Compound	Space group	System	Theory	Result
TiIr₃O₈	#148	N incorporated on the O sublattice (next to 3 Ir), sublattice concentration 1/16	PBEsol	electronic density of states near the Fermi level (within about 0.4 eV) 0.404 states/eV per atom
BaSr2CaSe4	P2/m	Sb substituting for Se (next to 2 Ba, 1 Ca and 3 Sr), 1 in 16	HSE06	cell parameter a 7.760 Å; lattice constant b 4.450 Å; c-axis lattice parameter 7.765 Å; mean dopant–neighbour distance over the 6 closest atoms 3.274 Å; volumetric strain based on volume per atom 1.593 %